Simulation summary

* chlorine atom in place of aluminum at the Σ5 [001](310) symmetric tilt grain boundary in L12 Al₃Sc, most open Al substitutional site, solute coverage 1/1.06 nm⁻²: r2SCAN (remark: not checked against measurements) segregation energy relative to a substitutional site in bulk Al₃Sc (negative = favorable segregation) -1.77 eV